{"formula": "heavily Si-doped InAlP2 (P-4m2) with 6.25% substitution on the In sublattice (6.8×10²⁰ cm⁻³)", "case": "ordered alloy, periodic array of neutral dopants, at the undoped r2SCAN lattice, no spin-orbit coupling", "xc": "HSE06 on r2SCAN geometries", "remark": "not checked against measurements", "dopant-induced VB edge shift (host-core reference) [eV]": -0.050, "unfolded weight at the valence band edge Ev [%]": 95, "Si-projected weight of the valence-band edge [%]": 0.3, "conduction-band shift ΔEc relative to the undoped crystal, aligned at the host cores [eV]": -0.096, "Bloch spectral weight of the CB edge [%]": 94, "fraction of the conduction band edge state on silicon [%]": 4.2}
{"formula": "Ge_Ti-doped TiO2 anatase (I41/amd) at 3.12% Ti-site occupancy (9.1×10^20 cm^-3)", "case": "periodic array of neutral dopants, at the undoped r2SCAN lattice, no spin-orbit coupling", "xc": "LAK on r2SCAN geometries", "remark": "not checked against measurements", "dopant-induced VB edge shift (host-core reference) [eV]": 0.005, "unfolded weight at the valence band edge Ev [%]": 99, "Ge-projected weight of the valence-band edge [%]": 0.0, "conduction-band shift ΔEc relative to the undoped crystal, aligned at the host cores [eV]": 0.040, "Bloch spectral weight of the CB edge [%]": 94, "fraction of the conduction band edge state on germanium [%]": 0.0}
{"formula": "bulk ZnO (P63mc) in which germanium occupies 2.78% of the zinc positions (impurity density 1.2×10²¹ cm⁻³)", "case": "periodic array of neutral dopants, at the undoped r2SCAN lattice, site symmetry 3m, no spin-orbit coupling", "xc": "LAK on r2SCAN geometries", "remark": "not checked against measurements; another form is close in energy, and other methods may prefer it", "dopant-induced VB edge shift (host-core reference) [eV]": -0.018, "unfolded weight at the valence band edge Ev [%]": 86, "Ge-projected weight of the valence-band edge [%]": 0.0, "conduction-band shift ΔEc relative to the undoped crystal, aligned at the host cores [eV]": -0.196, "Bloch spectral weight of the CB edge [%]": 95, "fraction of the conduction band edge state on germanium [%]": 3.9}
{"formula": "4H-SiC (P63mc) with O on 2.78% of the C sites (1.3×10²¹ cm⁻³)", "case": "periodic array of neutral dopants, site beside 4 Si (quasi-cubic), at the undoped r2SCAN lattice, site symmetry m, no spin-orbit coupling", "xc": "LAK on r2SCAN geometries", "remark": "not checked against measurements; another form is close in energy, and other methods may prefer it", "dopant-induced VB edge shift (host-core reference) [eV]": -0.077, "unfolded weight at the valence band edge Ev [%]": 91, "O-projected weight of the valence-band edge [%]": 1.1, "conduction-band shift ΔEc relative to the undoped crystal, aligned at the host cores [eV]": -0.034, "Bloch spectral weight of the CB edge [%]": 93, "fraction of the conduction band edge state on oxygen [%]": 1.4}